* adsorbate-free Pd (111) facet, adsorbed product of the step N2H4 → NH2* + NH2* (N2H4 dissociates at its N-N bond), at a coverage of 0.95/nm²: r²SCAN on r²SCAN+rVV10 geometries (remark: the product may have lower forms) work function with the adsorbate 4.38 eV
* amorphous 3:1:1 indium-gallium-zinc oxide, O atom (bonded to 3 In; 2.85 Å from the defect) at an O vacancy holding two H (charge 0; as two H on metals; the missing O was bonded to 1 In and 2 Ga; nearest metals Ga at 2.0 Å, Ga at 2.2 Å, In at 2.7 Å, In at 3.4 Å and In at 3.6 Å): DFT (r2SCAN) (remark: not checked against measurements; a learned potential made the glass; with the core hole its sign may differ) initial-state O 1s binding-energy shift (relative to its element's mean in the defect-free film) -0.88 eV, initial-state O 1s binding-energy shift (relative to the same atom without the defect) 0.05 eV
* As2Se3 (space group C2/m), Pb on As's site, on the 4i site with 3 Se neighbours at a mean 2.47 Å: DD-RSH-CAM (remark: this method missed its lab check) highest stable charge 0.00 e, lowest stable charge -1 e
* MoSi2 (moly disilicide) (space group I4/mmm), freestanding (001) thin film (t = 1.17 nm), atomic layers: 9, termination: Si on Mo (both surfaces), as-cut outer layer spacing: 1.29 Å, adsorbate: N (ordered, top surface), coverage: 9.7 atoms/nm²: DFT (r2SCAN) (remark: not checked against measurements) adsorption energy per N atom (against ½ N2, negative if bound, without zero-point energy) -0.63 eV
* aqueous cleavage of the Ge-O bond of GeH(GeH3)2-OH (a cluster model of germanium) by acid hydrolysis with H3O⁺, microsolvated by 3 extra waters, 1 mol/L etchant, associative route: ωB97M-V/SMD//B3LYP-D4 (remark: this method missed its lab check; no saddle was found, so a constrained structure stands in for it) Gibbs energy of the first transition state relative to the separated reactants (Ge-O forms, 25 °C) 22.2 kJ/mol, Gibbs energy of the second transition state relative to the separated reactants (Ge-O breaks, 25 °C) 25.2 kJ/mol
* amorphous In-Zn-O with In:Zn = 5:1, In atom (bonded to 5 O at 2.07 to 2.28 Å), defect-free, melt-quenched sample 7: LAK on r²SCAN geometries (remark: such values missed their lab check, which had only other elements; a learned potential made the glass) quadrupole coupling C_Q of ¹¹⁵In -264 MHz
* wurtzite aluminium nitride, Y–Y complex (YAl–YAl), charge -1, spin 1/2, about Cs symmetry, nucleus: Al with 4 N at 1.85 to 1.90 Å, 3.18 Å from the atom with the most spin, mean of 2 alike: hybrid DFT (HSE06) quadrupole coupling eQVzz/h of ²⁷Al -2.71 MHz, field-gradient asymmetry η 0.39, net spin on the atom (in its Voronoi cell) 0.005 electrons, net s spin on the atom (in its PAW sphere) 0.002 electrons, net p spin on the atom (in its PAW sphere) 0.001 electrons
* Sn(NMe2)4 adsorbed on bare bixbyite Y2O3(111), molecular adsorbate, areal density 0.52 nm⁻²: r²SCAN+rVV10 shortest bond from adsorbate N to surface Y 2.45 Å, shortest bond from adsorbate Sn to surface O 2.10 Å, largest change in Sn-N bond length on adsorption 0.201 Å, largest change in C-N bond length on adsorption -0.021 Å, largest change in C-H bond length on adsorption 0.017 Å
* diamond cubic elemental silicon, Au–Cr complex (Au_Si–Cr_i), charge +1, spin 1, about C3v symmetry, nucleus: Au with 4 Si at 2.36 to 2.49 Å and 1 Cr at 2.59 Å, part of the defect, 2.59 Å from the atom with the most spin: DD-PBE0 on HSE06 geometries (remark: transition-metal guests' couplings missed their lab check; may be spin-contaminated; rough, as it's sensitive to the k-mesh; the orbital term is left out, and may be large) isotropic ¹⁹⁷Au hyperfine coupling a -12.4 MHz, axial ¹⁹⁷Au hyperfine coupling b (A∥ = a + 2b) -0.09 MHz
* β-Si3N4(0001) covered with OH (6.0 nm⁻²) and NH (6.0 nm⁻²), band of the O-H stretch of hydrogen-bonded OH bonded to Si (3 modes per cell) at the reacting site before the step O-H* + HfCl4 → O-HfCl3* + HCl, lateral cell size 1.5 nm²: r²SCAN+rVV10 mean length of the stretching bonds 0.971 Å, Cartesian force constant between the bond's two atoms (along the bond) 44.0 eV/Å², hydrogen-bond length from H to N 2.00 Å
* OH-terminated bixbyite In2O3(111) with a bridging OH density of 3.4 nm⁻², surface In atom (bonded to 5 O, and to N of the adsorbate; 1.1 Å below the adsorbate-free surface's top heavy atom; one of 2 alike) beside the adsorbed product of the step O-H* + Ti(NMe2)4 → O-Ti(NMe2)3* + HNMe2, at a coverage of 0.56/nm²: r²SCAN ΔSCF on r²SCAN+rVV10 geometries (remark: its lab check passed, but had no case like this; the product may have lower forms) core-level In 3d5/2 binding-energy shift (relative to the substrate's own line) -0.12 eV, initial-state part of the In 3d5/2 shift (relative to the substrate's own line) -0.10 eV, final-state (screening) part of the In 3d5/2 shift (relative to the substrate's own line) -0.02 eV
* Al(CH3)2Cl adsorbed on (110)-oriented, Al/Ir-terminated IrAl after prior adsorption of 7.8 Cl atoms per nm², simulation cell of 1.02 nm² in the surface plane: r²SCAN+rVV10//rev-vdW-DF2 (remark: the same calculation in rev-vdW-DF2 missed its lab check on clean surfaces; the surface itself rearranges; the layer rearranges into a higher form than its reference, and a lower one may exist; an adsorbed state may be short-lived; it may split as it lands) adsorption energy (negative if bound) 0.83 eV, change in adsorption energy from the clean surface (positive if weaker) 3.03 eV